Relaxed structures from a DFT study of the aqueous cleavage of the Hf-O bond of Hf(OH)3-OHf(OH)3 (a cluster model of HfO2) by HF2⁻; 3 further explicit waters

They can include metastable forms and fragments. Learned potentials proposed many of the starting structures.

An intermediate (2 F, 13 H, 2 Hf and 10 O atoms, charge -1, singlet), relaxed in B3LYP-D4 in a continuum of water:
27
pbc="F F F"
O 1.708 0.917 0.12
Hf 0.395 -0.085 1.736
O 1.718 0.91 2.973
O -1.707 2.504 -0.848
O -0.827 -0.55 0.221
Hf -0.847 -1.128 -1.691
O -2.155 0.316 -2.389
O 0.778 0.137 -2.114
O -0.695 1.934 1.55
F -2.334 -2.501 -1.442
F -0.398 -2.086 -3.459
O -0.803 -0.706 3.261
O 1.469 -1.833 1.436
O 0.621 -2.717 -0.874
H -0.219 2.726 1.844
H 2.33 1.627 2.769
H -1.915 1.71 -1.417
H -3.101 0.122 -2.439
H 1.332 0.057 -2.901
H -1.092 2.15 0.654
H 1.434 0.628 -0.825
H -0.595 -0.522 4.187
H 1.042 -2.442 0.007
H 2.394 -1.926 1.701
H 2.665 0.785 0.196
H -2.528 3.017 -0.811
H 1.332 -3.044 -1.445

An intermediate (2 F, 13 H, 2 Hf and 10 O atoms, charge -1, singlet), relaxed in B3LYP-D4 in a continuum of water:
27
pbc="F F F"
O -1.446 1.603 -1.175
Hf -1.513 0.768 0.941
O -1.085 -0.06 2.76
O 0.626 1.509 1.026
O -0.606 -0.858 -0.154
Hf 1.12 -1.237 -1.495
O 1.124 -1.799 2.608
O 2.231 0.227 -0.458
O 0.207 0.285 -2.605
F 1.7 -2.551 -0.017
F 0.043 -2.736 -2.341
O -3.368 0.004 0.726
O -2.093 2.619 1.487
O 2.642 -1.638 -2.79
H -0.78 1.138 -1.806
H -1.767 -0.548 3.242
H 1.32 1.022 0.434
H 1.276 -2.03 1.669
H 2.993 -0.051 0.069
H 0.725 0.792 -3.246
H 0.349 -1.192 2.609
H -3.562 -0.9 0.443
H -0.944 -1.694 0.204
H -1.314 2.558 -1.267
H -2.117 3.459 1.013
H 0.763 2.461 0.912
H 3.476 -1.15 -2.787

An intermediate (2 F, 13 H, 2 Hf and 10 O atoms, charge -1, singlet), relaxed in B3LYP-D4 in a continuum of water:
27
pbc="F F F"
O 2.297 0.87 -0.239
Hf 0.687 1.515 0.916
O 1.733 1.958 2.597
O 0.657 3.392 0.173
O -0.539 0.6 -0.646
Hf -0.667 -1.231 -1.85
O -0.367 -2.95 -2.897
O -2.691 -1.254 -1.723
O 1.595 -0.877 -1.965
F -0.749 -0.133 -3.555
F -2.948 0.094 1.882
O -1.218 1.705 1.888
O -0.255 -2.185 -0.034
O 0.653 -0.621 1.758
H 3.151 0.685 0.175
H 1.947 1.334 3.303
H 0.013 4.074 0.406
H 0.216 -3.679 -2.65
H -3.17 -1.474 -0.913
H 1.961 -0.653 -2.834
H 1.944 -0.177 -1.302
H -2.161 0.829 1.89
H -1.368 1.094 -0.746
H 0.092 -3.087 -0.008
H 0.156 -0.74 2.58
H -1.253 2.218 2.709
H 0.284 -1.306 1.085

The products' complex (2 F, 13 H, 2 Hf and 10 O atoms, charge -1, singlet), relaxed in B3LYP-D4 in a continuum of water:
27
pbc="F F F"
O 0.534 -0.405 -3.566
Hf 1.55 -0.185 -1.798
O 0.03 1.434 -1.281
O -0.087 -1.523 -0.99
O 2.83 1.267 -2.4
Hf -1.63 0.248 2.309
O -0.898 -1.5 1.421
O -3.586 -0.248 2.464
O 0.509 0.983 2.073
F -1.864 2.034 3.242
F -1.084 -0.553 4.1
O 1.998 0.042 0.256
O -1.855 1.06 0.382
O 2.806 -1.751 -2.065
H -0.341 -0.047 -3.762
H 0.393 2.313 -1.098
H -0.843 -1.739 -1.555
H 1.128 0.605 1.331
H -4.026 -0.99 2.027
H -2.716 1.038 -0.059
H 2.584 -2.668 -1.858
H 2.655 -0.556 0.638
H -0.738 1.282 -0.608
H -0.469 -2.192 1.944
H 0.701 1.929 2.155
H -0.415 -1.525 -0.012
H 2.833 1.646 -3.29

The products' complex (2 F, 13 H, 2 Hf and 10 O atoms, charge -1, singlet), relaxed in B3LYP-D4 in a continuum of water:
27
pbc="F F F"
O -3.704 1.118 -0.067
Hf -1.861 1.287 0.765
O 0.36 1.453 1.095
O -1.142 0.735 -1.31
O -1.438 -0.747 1.179
Hf 2.135 -1.661 -0.777
O 1.991 -0.486 0.958
O 1.188 -0.119 -1.843
O 3.95 -1.076 -1.468
F 1.772 -3.069 -2.195
F 2.984 -3.103 0.376
O -2.495 1.509 2.684
O -1.67 3.303 0.464
O 0.033 -2.255 -0.205
H -0.584 -1.638 0.364
H 0.833 2.246 0.804
H -0.193 0.391 -1.53
H -3.883 1.014 -1.01
H 1.695 0.545 -2.33
H 4.115 -0.386 -2.124
H 1.022 0.66 1.047
H -2.678 0.753 3.259
H -1.394 -1.032 2.102
H 2.155 -0.864 1.833
H -0.909 3.857 0.679
H -1.757 0.294 -1.913
H -0.523 -2.731 -0.839

The reactants' complex (2 F, 13 H, 2 Hf and 10 O atoms, charge -1, singlet), relaxed in B3LYP-D4 in a continuum of water:
27
pbc="F F F"
O 1.873 -0.904 3.516
Hf 0.374 -0.647 2.264
O -1.118 -0.992 3.594
O 0.941 -2.134 0.965
O -1.271 -0.362 0.849
Hf -1.514 0.169 -1.253
O -0.999 0.81 -3.11
O -2.669 -1.402 -1.772
O 0.326 -1.147 -1.391
F 2.427 -0.054 -2.568
F 1.67 2.101 -2.574
O -0.068 1.787 -0.606
O 0.85 1.291 1.786
O -3.104 1.359 -0.872
H 2.593 -1.028 4.14
H -0.897 -1.187 4.515
H 1.807 -2.551 1.08
H -0.18 1.306 -3.269
H -2.371 -2.266 -2.086
H 0.631 -1.58 -0.538
H 2.083 1.015 -2.587
H 0.639 1.998 -1.265
H 0.36 1.668 0.297
H 1.692 1.666 2.079
H 1.13 -0.78 -1.837
H -2.136 -0.436 1.28
H -3.071 2.296 -0.639
